Calculated properties

At the r²SCAN+rVV10 level, magnesium-doped Hf0.5Zr0.5O2, monoclinic P21/c polymorph, 3.12% cation-site substitution, 1.56% of O sites vacant as compensation (epitaxially strained to the (001) plane of the polar phase at +2% biaxial strain, in its own lowest-energy orientation, single Zr16Hf15MgO63 SQS) (remark: not checked against measurements) shows an energy relative to the polar Pca21 film of -69.4 meV per formula unit.
At the HSE06 on r²SCAN geometries level, an In atom (bonded to 6 O at 2.10 to 2.42 Å) in low-density a-InGaZnO4 model with ρ = 4.75 g·cm⁻³ (defect-free, melt-quenched sample 1) (remark: such values missed their lab check, which had only other elements; a learned potential made the glass) shows a quadrupole coupling C_Q of ¹¹⁵In of 197 MHz.
According to transition-state theory on optB88-vdW//r²SCAN+rVV10 (no better than guessing on published processes), the initial uptake of MoCl5 after the inhibitor HCOOH (100 Pa; a layer with a one-molecule gap in each cell wherever it stays) on bare Mo(110) vs. a-SiO2 (4.1 OH/nm²) (precursor pressure of 10 Pa) (remark: r2SCAN+rVV10 missed its lab check on sticking probabilities; first steps on ideal surfaces, not a film's selectivity; one patch of a glass that a learned potential made; the limits are for a further step that takes 1 s or no time; the slab has a lower form; this approach missed its lab check on selectivity; uptake on SiO2 may be too low) has a lower limit of log10 of the uptake rate on Mo(110) over that on SiO2 (250 °C) of 6.8 and a upper limit of log10 of the uptake rate on Mo(110) over that on SiO2 (250 °C) of 11.6.
According to LAK on r²SCAN geometries, an O atom (neighbours Zn at 1.93 Å (which has 5 O), Zn at 1.94 Å (4 O), In at 2.17 Å (5 O), In at 2.30 Å (4 O); 3.43 Å from the defect) at an O vacancy (charge +1; the missing O was bonded to 2 In and 1 Zn; nearest metals In at 2.0 Å, Zn at 2.1 Å, In at 2.3 Å, In at 3.1 Å and Zn at 3.8 Å) in amorphous In-Zn-O with In:Zn = 1:1 (remark: not checked against measurements; a learned potential made the glass; it may ionize in a larger cell; this form is never the stable one in HSE06) has an isotropic ¹⁷O hyperfine coupling of -53.5 MHz, a principal ¹⁷O hyperfine value (smallest in size) of -44.9 MHz, a principal ¹⁷O hyperfine value (middle in size) of -45.1 MHz and a principal ¹⁷O hyperfine value (largest in size) of -70.4 MHz.